DFT results

| formula | space group | system | theory | remark | quadrupole coupling constant (QCC) eQV_zz/h for sulfur-33 [MHz] | Voronoi spin population of the atom [electrons] |
|---|---|---|---|---|---|---|
| diamond cubic elemental silicon | Fd-3m, no. 227 | complex formed by a substitutional S atom and a substitutional Te atom (S_Si–Te_Si), charge +1, spin 1/2, about Cs symmetry, nucleus: S with 3 Si at 2.29 to 2.31 Å, part of the defect, 2.31 Å from the atom with the most spin | DD-PBE0 on HSE06 geometries | probably depends on the cell's size; sensitive to the k-mesh | 29.8 | 0.029 |